## Ca2Pt2In (space group C2/c), (100) surface, 14.5 Å film
PBEsol results
electronic density of states near the Fermi level (within about 0.2 eV): 0.478 states/eV per atom

## Cr5Te4Se4 (space group C2/m, no. 12)
PBEsol results
electronic density of states near the Fermi level (within about 0.4 eV): 0.442 states/eV per atom
electron spin polarization in an energy window around EF: 72.33 %
largest local spin magnetic moment μ_spin: 2.867 Bohr magnetons

## LuWO4 (space group P2/c, no. 13), (010)-oriented surface, 11.0 Å film
HSE06 results
remark: doubtful
EA: 3.2 eV

## HfGe2BiO8 (space group I-4m2, no. 119)
mBEEF results
remark: doubtful: it includes the strain energy of another functional's geometry
E_f: -2.1 eV per atom

## FePt4Zn (space group P4/mmm, no. 123), (101)-oriented surface, 10.6 Å film
PBEsol results
net magnetization: 0.6 μB/atom

## NaBC (space group P63/mmc, no. 194), (11-20)-oriented surface, 7.0 Å film
optB88-vdW results
IP: 2.9 eV

## La2PtAl (space group R3m), (11-20) surface, 13.6 Å film
PBEsol results
surface energy σ: 1.2 J/m2

## VIr5 (space group Cmmm), (100) surface, 7.6 Å film
rMS-RPBEl results
electronic density of states near the Fermi level (within about 0.2 eV): 1.114 states/eV per atom

## Ba2CaRuO6 (space group I4/m), neutral Ca-on-Ba antisite, 30-atom cell, from the pure elements
r²SCAN results
remark: not the ground state; doubtful: it includes the strain energy of another functional's geometry
defect formation energy: 0.7 eV

## Mo2Ir3Rh3 (space group P-6m2, no. 187), neutral Mo vacancy (site 2 of 2), 24-atom cell, from the pure elements
r²SCAN+rVV10+SOC results
remark: doubtful: it includes the strain energy of another functional's geometry
defect formation energy: 2.8 eV

## Sc3C2Sb (space group P63/mmc, no. 194), neutral Sb on the Sc site (3-fold site), 36-atom cell, from the pure elements
PBEsol results
defect formation energy: 2.2 eV

## LiSeAsS (space group Cm, no. 8)
WC results
remark: doubtful: it includes the strain energy of another functional's geometry
E_f: -0.6 eV per atom

## Zr6PdBi2 (space group P31m, no. 157)
PBEsol results
electronic density of states near the Fermi level (within about 0.4 eV): 0.769 states/eV per atom

## Sc4P3Te (space group P63/mmc, no. 194)
MS1 results
electronic density of states near the Fermi level (within about 0.4 eV): 0.260 states/eV per atom

## SrZn2 (space group P63/mmc, no. 194)
r²SCAN results
E_f: -0.2 eV per atom

## KInSe (space group Cmcm, no. 63), (110)-oriented surface, 11.8 Å film
TASK results
IP: 3.8 eV

## YNiO3 (space group Pnma, no. 62), (001)-oriented surface, 10.3 Å film
HSE06 results
largest local spin magnetic moment μ_spin: 1.067 Bohr magnetons

## MnSn4Te5 (space group I4), (110) surface, 20.7 Å film
r²SCAN results
remark: not the ground state
surface energy σ: 0.2 J/m2

## Ca6Mg5Al (space group C2/m, no. 12), substitutional Sn impurity at the Mg site (site 1 of 3), 1 in 10
HISS results
electronic density of states near the Fermi level (within about 0.4 eV): 0.523 states/eV per atom

## La2InGe2 (space group P4/mbm, no. 127)
PBEsol results
electronic density of states near the Fermi level (within about 0.4 eV): 0.475 states/eV per atom

## TiMnGaC (space group P63mc, no. 186), (10-10)-oriented surface, 5.1 Å film
PBEsol+DMFT results
maximum PM-phase persistent d-shell moment: 1.563 Bohr magnetons
highest instantaneous on-site magnetic moment of the d electrons: 2.465 Bohr magnetons
quasiparticle mass renormalisation: 2.249

## CeScSi (space group I4/mmm, no. 139), (001)-oriented surface, 7.8 Å film
r²SCAN results
electronic density of states near the Fermi level (within about 0.2 eV): 1.997 states/eV per atom
electron spin polarization in an energy window around EF: 89.56 %
largest local spin magnetic moment μ_spin: 1.231 Bohr magnetons

## WCoRh (space group Imm2, no. 44)
r²SCAN results
electronic density of states near the Fermi level (within about 0.4 eV): 0.779 states/eV per atom
electron spin polarization in an energy window around EF: -39.02 %
largest local spin magnetic moment μ_spin: 1.611 Bohr magnetons

## Cs2CaCl2I2 (space group I4/mmm, no. 139)
HSE03 results
effective mass of electrons: 0.34 m0

## MgTiZn (space group P4/nmm, no. 129), substitutional In impurity at the Mg site, 1 in 8
HSE06 results
ΔE_sub: 0.0 eV

## FeRu3Al12 (space group Amm2, no. 38)
PBEsol results
energy of mixing ΔE_mix (reference states: FeAl3 and RuAl3, both in space group P42/mnm): 3.956 meV per atom

## Sr2ZnPBi (space group Cmc21, no. 36), (100)-oriented surface, 8.8 Å film
r²SCAN results
IP: 3.5 eV

## delta-Ni2Si, substitutional Cu impurity at the Ni site (site 1 of 2), 1 in 16
r²SCAN results
electronic density of states near the Fermi level (within about 0.4 eV): 0.396 states/eV per atom

## Hf6VAs2 (space group P-62m), (10-10) surface, 12.7 Å film
r²SCAN+SOC results
electronic density of states near the Fermi level (within about 0.2 eV): 0.826 states/eV per atom

## BaIrO5 (space group P-1, no. 2), (010)-oriented surface, 11.6 Å film
HSE12s results
remark: doubtful
calculated minimum direct energy gap: 0.454 eV

## ThCuPO (space group P4/nmm), (100) surface, 3.9 Å film
HSEsol results
EA: 3.7 eV

## Ca4Bi3SbO14 (space group C2/m, no. 12)
SOGGA11 results
energy of mixing ΔE_mix (reference states: Ca2Bi2O7 and Ca2Sb2O7, both in space group Imma): 8.199 meV per atom